We ran r2SCAN-D4//ωB97X-D3(BJ) on gaseous MnH(CO)3 (name: tricarbonylhydridomanganese) (remark: not checked against measurements; a ground state's spin is unsure; this method's vertical and adiabatic electronic energies are in an impossible order, so at least one is poor) and found that its vertical ionization energy is 7.99 eV and its adiabatic ionization energy is 8.10 eV.
When the band of the Mo-O stretch of O bonded to Mo and Zn (one mode per cell) at the reacting site after the step MoO2Cl2 → MoO2Cl* + Cl* on bare wurtzite-type ZnO(10-10) (slab model with a cell area of 1.3 nm²) is calculated with DFT (PBEsol) (remark: the product may have lower forms), the mean length of the stretching bonds is 1.752 Å.
When a two-layer SnSSe on PtSe2 heterostructure in the AbC CaB stacking, with S-Sn-Se sequence from the bottom in the top layer (stacking sequence read from the bottom up, capital letters denote anions, lattice-matched by strain) is calculated with HSE06-D3(BJ) on r2SCAN+rVV10 geometries (remark: not checked against measurements), the electrostatic potential step (vacuum above minus below) is 366.0 mV.
We ran r2SCAN meta-GGA on a Ga atom (with a share of the trapped electrons; neighbours O at 1.88 and 1.92 Å; H at 1.65 Å; nearest metal Ga at 2.52 Å; 1.15 Å from the defect) at an O vacancy holding one H (charge -1; as H on metal; the missing O was bonded to 2 Ga and 1 Zn; nearest metals Ga at 1.2 Å, Ga at 1.7 Å, Zn at 2.7 Å, Ga at 3.5 Å and Zn at 3.6 Å) in amorphous Ga-Zn mixed oxide with a molar Ga-to-Zn ratio of 1:1 (remark: not checked against measurements; a learned potential made the glass; metals trap two of the electrons; without the cell's charged background, about 0.2 eV higher per unit of positive charge; with the core hole its sign may differ) and found that its initial-state Ga 1s binding-energy shift (relative to its element's mean in the defect-free film) is 0.28 eV and its initial-state Ga 1s binding-energy shift (relative to the same atom without the defect) is 0.03 eV.
When the reaction Co(CH2CHCH2)(CO)3(g) + 2 SiH3N(CH3)2(g) → CoSi2(s) + CH3CHCH2(g) + 2 CH3NCH2(g) + 3 CO(g) + 7/2 H2(g) is calculated with ωB97M(2) with measured sublimation enthalpies and rev-vdW-DF2's formation energy of the solid (remark: the same calculation in ωB97M-V missed its lab check), the reaction enthalpy at 298 K is 4.38 eV.
We ran r2SCAN+rVV10 on germanium (100) surface, initially bare with p(2×2) buckled dimers, with 6.3 × 10¹⁴ N atoms/cm² adsorbed (in-plane supercell area: 1.28 nm2) (remark: a rebuilt layer, which a real surface needn't reach; this method missed its lab check on level shifts) and found that its shift of the vacuum level from the unmodified surface (against the potential deep in the slab) is 0.07 eV.
When interstitial H adjacent to Zn incorporated on the Al sublattice in α-alumina (charge -1, spin 1/2, about C3 symmetry, nucleus: Zn with 1 H at 1.77 Å and 6 O at 1.99 to 2.15 Å, part of the defect, 1.77 Å from the atom with the most spin) is calculated with PBEsol on HSE06 geometries (remark: this charge is never the stable one), the quadrupole coupling eQVzz/h of ⁶⁷Zn is 2.72 MHz and the net spin on the atom (in its Voronoi cell) is 0.037 electrons.
When Se on C's site in C (Fd-3m) (charge -1, spin 1/2, about Cs symmetry, nucleus: C with 4 C at 1.53 to 1.57 Å, 3.07 Å from the atom with the most spin, mean of 2 alike) is calculated with HSE06 hybrid DFT (remark: this charge is never the stable one; probably depends on the cell's size), the isotropic ¹³C hyperfine coupling a is 32.0 MHz, the axial ¹³C hyperfine coupling b (A∥ = a + 2b) is 0.83 MHz, the net spin on the atom (in its Voronoi cell) is 0.010 electrons, the net s spin on the atom (in its PAW sphere) is 0.004 electrons and the net p spin on the atom (in its PAW sphere) is 0.003 electrons.
When gaseous YCp2Br (name: bromobis(cyclopentadienyl)yttrium) is calculated with r2SCAN-D4//ωB97X-D3(BJ) (remark: not checked against measurements), the vertical ionization energy is 7.89 eV, the adiabatic ionization energy is 7.82 eV, the vertical electron affinity is 0.54 eV, the adiabatic electron affinity is 0.71 eV and the anion vertical detachment energy is 0.71 eV.
When Hf-on-Ga substitutional defect near the amorphous HfO2/amorphous InGa3Zn2O8 heterointerface (0.7 Å into the amorphous InGa3Zn2O8 from interface 2, at a site bonded to 4 O, Fermi level at the VBM of amorphous InGa3Zn2O8, against hcp Hf and α-Ga) is calculated with r2SCAN meta-GGA (remark: one site in one model; not checked against measurements), the formation energy (charge +1) is -5.82 eV.
When an In atom (bonded to 4 O and 1 H; to 4 O without the defect; 1.82 Å from the defect) at an O vacancy holding one H (charge -1; as H on metal; the missing O was bonded to 3 In; nearest metals In at 1.8 Å, In at 2.3 Å, In at 2.5 Å, Zn at 2.9 Å and Ga at 3.0 Å) in amorphous InGaZnO_x (In/Ga/Zn molar ratio 2/3/1) is calculated with r2SCAN meta-GGA (remark: not checked against measurements; a learned potential made the glass; metals trap two of the electrons, and in HSE06 such forms are almost never as stable as charge +1; without the cell's charged background, about 0.2 eV higher per unit of positive charge; with the core hole its sign may differ), the initial-state In 1s binding-energy shift (relative to its element's mean in the defect-free film) is 0.42 eV and the initial-state In 1s binding-energy shift (relative to the same atom without the defect) is 0.69 eV.
When the gas-phase dissociative ionization e⁻ + Si(OMe)3(dmp) → Si(OMe)2(dmp)⁺ + OCH3 + 2 e⁻ (dmp: 3-dimethylaminopropyl) is calculated with ωB97M-V//ωB97X-D3(BJ) (remark: not checked against measurements), the thermochemical threshold energy at 0 K is 8.65 eV.